Calculated properties

derived from r²SCAN and from the RPA on formation and cohesion (on r²SCAN's orbitals) gives Zr$_2$(CN$_2$)N$_2$ (Immm) a disagreement between the RPA's formation energy and the functional's of 0.19 eV per atom. derived from r²SCAN and from the RPA on formation and cohesion (on r²SCAN's orbitals) predicts that Ni$_4$GaAl$_2$ (I4/mmm) has a disagreement between the RPA's formation energy and the functional's of 0.02 eV per atom. derived from r²SCAN and from the RPA on formation and cohesion (on r²SCAN's orbitals) gives ZnAl$_2$O$_4$ spinel (Fd$\bar{3}$m) a disagreement between the RPA's formation energy and the functional's of 0.10 eV per atom. derived from r²SCAN and from the RPA on formation and cohesion (on r²SCAN's orbitals) predicts that CaYPt$_2$ (Cmcm) has a disagreement between the RPA's formation energy and the functional's of 0.07 eV per atom. derived from r²SCAN and from the RPA on formation and cohesion (on r²SCAN's orbitals) predicts that Sr$_3$(AsO$_4$)$_2$ (R$\bar{3}$m) has a disagreement between the RPA's formation energy and the functional's of 0.09 eV per atom. derived from r²SCAN and from the RPA on formation and cohesion (on r²SCAN's orbitals) gives Ti$_5$CN$_4$ (I4/m) a disagreement between the RPA's formation energy and the functional's of 0.15 eV per atom.